Calculated properties

PBEsol+DMFT run on Mn2FeGeN [I4/mcm] finished: mass enhancement m*/m = 2.318